Calculated properties

SCAN predicts that monoclinic As3N5 (C2/c, No. 15) has a hole mass (harmonic mean over directions) of 1.006 m_e.